DFT results

crystal, space group, case, method, result
RhGa, Pm3̄m, non-spin-polarized, DFT-r2SCAN, crystallographic density Dx 10.37 g/cm³; E_coh 4.85 eV atom⁻¹; N(EF) 0.277 per eV per atom
caesium aluminate, Fd3̄m, -, DFT-r2SCAN, crystallographic density Dx 4.75 g/cm³; E_hull (compound itself excluded from the hull) -161 meV per atom; E_coh 5.26 eV atom⁻¹
Sr5Ge2N6, C2/c, -, r²SCAN+rVV10, crystallographic density Dx 4.94 g/cm³; E_hull (compound itself excluded from the hull) -25 meV per atom; E_coh 4.46 eV atom⁻¹
CaNbF₆, R3̄m, -, DFT-r2SCAN, crystallographic density Dx 2.72 g/cm³; E_hull (compound itself excluded from the hull) 28 meV per atom; E_coh 5.35 eV atom⁻¹
Sc2Mo, Cmcm, -, DFT-r2SCAN, crystallographic density Dx 4.87 g/cm³; E_hull (compound itself excluded from the hull) 186 meV per atom; E_coh 4.38 eV atom⁻¹; N(EF) 1.06 per eV per atom
Ti₄TaGe₃, P3̄1m, -, DFT-r2SCAN, crystallographic density Dx 7.52 g/cm³; E_hull (compound itself excluded from the hull) 8 meV per atom; E_coh 5.47 eV atom⁻¹; N(EF) 0.59 per eV per atom
ZrCoSn, P6̄2m, -, DFT-r2SCAN, crystallographic density Dx 8.44 g/cm³; E_hull (compound itself excluded from the hull) 20 meV per atom; E_coh 5.00 eV atom⁻¹; N(EF) 0.22 per eV per atom
Hf2Se3S3, Pm, -, r²SCAN+rVV10, crystallographic density Dx 6.39 g/cm³; E_hull (compound itself excluded from the hull) 63 meV per atom; E_coh 5.09 eV atom⁻¹
Sc₄Ru₃Ga, R3̄m, -, DFT-r2SCAN, crystallographic density Dx 6.84 g/cm³; E_hull (compound itself excluded from the hull) 7 meV per atom; E_coh 5.38 eV atom⁻¹; N(EF) 0.49 per eV per atom
Ca₈Mn₈ZrSi₇O₃₂, Cm, -, DFT-HSE06, crystallographic density Dx 3.55 g/cm³; E_hull (compound itself excluded from the hull) 29 meV per atom
ordered Mg₁.₅Zn₀.₅Au, P3̄m1, -, DFT-r2SCAN, crystallographic density Dx 8.45 g/cm³; E_hull (compound itself excluded from the hull) 20 meV per atom; E_coh 2.70 eV atom⁻¹; N(EF) 0.26 per eV per atom
ZrPtSi, Pnma, -, DFT-r2SCAN, crystallographic density Dx 10.64 g/cm³; E_hull (compound itself excluded from the hull) -119 meV per atom; E_coh 6.57 eV atom⁻¹; N(EF) 0.08 per eV per atom